DFT (r2SCAN) run on amorphous SiO2 with a Sr3Lu overlayer (remark: a learned potential made the glass) finished: effective work function of the metal on the dielectric = 2.958 eV, work function of the separated electrode = 2.511 eV